Formula & Space group & Method & Enthalpy of formation [eV atom⁻¹] \\
\hline
CdPb2Sn3Te5Se & Cm & GGA-PBEsol & -0.32 \\